First-principles data

crystal & case & method & remark & result \\
\hline
perovskite BaTiO3 & (110) film at 0% biaxial strain, space group R3m, pseudocubic axes a ≤ b & DFT (LDA) & not checked against measurements & unit-cell dimension a 3.949 Å; lattice parameter b 3.949 Å; c-axis length 3.948 Å; V_cell/Z 61.56 Å³; mean octahedron–anion–octahedron bond angle 174.1 degrees; maximum angular distortion of the unit cell from 90° 0.1 degrees \\
Pt(111) (clean surface) & reaction HfCp2Cl2 → Hf(C5H5)2Cl* + Cl* (HfCp2Cl2 = dichlorobis(cyclopentadienyl)hafnium), in-plane cell area 1.07 nm² & r2SCAN+rVV10 & not checked against measurements; its electronic state is in doubt & reaction energy before product desorption, relative to the separated reactants, with the surface annealed -1.57 eV \\